DFT results

Calculations on the Au2Ca4Sr (001) surface (P2_1/m) (slab thickness = 8.1 Å) with HSE06 yield a theoretical energy band gap of 0.00 eV. Calculations on a neutral sulfur vacancy (V_{S}) (next to 3 In and 1 Zn) in hexagonal In2S4Zn (P6_3mc) (42 atoms/cell) with rev-vdW-DF2 yield an average outward displacement of the defect's nearest neighbors of -0.046 angstrom and a largest atomic shift in the host crystal of 1.401 angstrom. With HSE06, we obtain for the HfN2Zn (110) surface (I-42d) (slab thickness = 5.0 Å) a theoretical energy band gap of 2.01 eV. Calculations on the Rh5Ti (100) surface (Cmmm) (slab thickness = 3.8 Å) with BLYP yield a theoretical energy band gap of 0.00 eV. Calculations on Ga3Hf3Ta2 (P6_3/mcm) with HSE06 yield a density of states within about 0.4 eV of the Fermi energy of 0.360 states/eV per atom. With HSE06, we obtain for S substituting for N (site 1 of 3) in Hf2Zr4CN5 (Pmmm) (1 in 20) a density of states within about 0.4 eV of the Fermi energy of 0.275 states/eV per atom. Calculations on a neutral Al vacancy (site 3 of 6) in Al3PSb2 (P3m1) (36-atom cell) with PBEsol+D3(BJ) (remark: doubtful) yield a total spin magnetic moment of the cell of 0.224 μ_B and a maximum site-projected spin moment of 0.052 μ_B. Calculations on Al2InY5 (Fmmm) with r2SCAN+SOC yield a density of states within about 0.4 eV of the Fermi energy of 0.911 states/eV per atom. Calculations on the (110) surface of Mn2Ga3 (P4/m) (8.5 Å film) with r2SCAN yield an average nearest-neighbor distance ⟨dNN⟩ of 2.623 angstrom, a height difference between the highest and lowest nuclei in the film of 8.115 angstrom and a minimum atomic pair distance r_min of 2.601 angstrom. Calculations on a neutral O vacancy (site 1 of 2) in ZnCr2SnO6 (R3) (40-atom cell, from the pure elements) with HSE06 yield a formation energy of 4.18 eV. Calculations on a fluorine substitutional on oxygen (F_{O}) (4-fold site) in güggenite (Cu2MgO3) (sublattice concentration 1/24) with r2SCAN+rVV10 yield a density of states within about 0.4 eV of the Fermi energy of 0.369 states/eV per atom. Calculations on N2ScY (R-3m) with WC yield a theoretical occupied-unoccupied gap of 0.000 eV. Calculations on Si substituting for Ge in BaAuAl2Ge (I4mm) (1 in 5) with HSE06 yield a substitution energy of 0.27 eV. With MS0, we obtain for the (100) surface of MnCr2TeO8 (Cmmm) (9.5 Å film) (remark: not the ground state) an E_vac − EF of 5.76 eV. With PBEsol, we obtain for CrFe2Ni5 (I4/mmm) (remark: doubtful) a second-order elastic constant C13 of 168.6 GPa, a second-order elastic constant C33 of 329.4 GPa, a second-order elastic constant C44 of 155.2 GPa, a maximum site-projected spin moment of 2.575 μ_B, a Poisson's ratio νH in the Hill approximation of 0.278 and a polycrystalline longitudinal elastic wave velocity vl of 6.382 km/s. Calculations on a neutral copper vacancy (V_{Cu}) (site 1 of 3) in Cu5Rh3 (R-3m) (in the copper-rich limit, using a cell of 32 atoms) with HSE06 (remark: doubtful: it includes the strain energy of another functional's geometry) yield a formation energy of 1.76 eV. With SevenNet-l3i5 (machine-learned potential), we obtain for Sr3Zn6Al3Si2Ge (C2) an atomic volume of 20.2 Å^3/atom. With r2SCAN-L, we obtain for HfMoSe8Zr2 (C2/m) a density of states within about 0.4 eV of the Fermi energy of 0.488 states/eV per atom. With BLYP, we obtain for Cr5NaSe8 (C2/m) a theoretical widest gap in the density of states around EF of 0.231 eV and a theoretical occupied-unoccupied gap of 0.231 eV. With r2SCAN, we obtain for the Au2NiZn (110) surface (P4mm) (slab thickness = 4.0 Å) (remark: doubtful) a density of states within about 0.2 eV of the Fermi energy of 0.561 states/eV per atom. With r2SCAN, we obtain for a neutral potassium vacancy (V_{K}) (site 1 of 2) in FeKSSe (P2) (48 atoms/cell) (remark: doubtful) a total spin magnetic moment of the cell of 0.086 μ_B and a maximum site-projected spin moment of 3.336 μ_B. With PBEsol, we obtain for Ag2Pt5Rh2 (Imm2) an E_f of 0.10 eV/atom. Calculations on the GaPSbSr2 (010) surface (P2_1/m) (slab thickness = 8.8 Å) with MACE-MPA-0 (machine-learned potential) yield a surface energy σ of 0.57 J m-2. With HSE06, we obtain for the Br5CsRb4 (100) surface (I4/mmm) (slab thickness = 9.8 Å) an average nearest-neighbor distance ⟨dNN⟩ of 3.410 angstrom, a height difference between the highest and lowest nuclei in the film of 7.863 angstrom and a minimum atomic pair distance r_min of 3.369 angstrom. With N12, we obtain for a platinum substitutional on gold (Pt_{Au}) in AuBa2Sn3 (Fmmm) (sublattice concentration 1/4) a density of states within about 0.4 eV of the Fermi energy of 0.469 states/eV per atom. Calculations on HfS2Se2V (C2/m) with r2SCAN+D3(BJ) (remark: doubtful: it includes the strain energy of another functional's geometry) yield an E_f of -1.29 eV/atom. Calculations on the Ge2PdPt5Si (010) surface (Amm2) (slab thickness = 11.4 Å) with r2SCAN+D3(BJ) yield an E_vac − EF of 4.98 eV. With HSE12s, we obtain for the CuPd3Pt2 (101) surface (P4/mmm) (slab thickness = 10.7 Å) (remark: doubtful: it includes the strain energy of another functional's geometry) a surface energy σ of 1.54 J m-2. With r2SCAN, we obtain for a neutral tantalum vacancy (V_{Ta}) (site 3 of 5) in C2N2Nb3Ta5 (P3m1) (vs. pure elements, 48 atoms/cell) a formation energy of 2.81 eV. With HSE06, we obtain for a two-dimensional structure of Ga4In2S3Te3 (remark: doubtful) a VBM depth below vacuum of 6.07 eV. Calculations on AsHgP (R3m) with PBEsol yield a second-order elastic constant C44 of 4.00 GPa and a Poisson's ratio νH in the Hill approximation of 0.292. Calculations on AlNbTiW (P4mm) with LDA (remark: doubtful: it includes the strain energy of another functional's geometry) yield an E_f of -0.23 eV/atom.